Crystal  Space group  Functional  Average volume per atom [Å³/atom]
K2ClI  R-3m  PBEsol+D3(BJ)  34